Computed values

| crystal | space group | functional | avg. NN distance at the In site (6 neighbors) [Å] |
|---|---|---|---|
| monoclinic Gd₃Na₂InS₆ | C2/m | DFT-PBEsol | 3.022 |
| monoclinic indium niobate | C2/m | DFT-r2SCAN | 2.173 |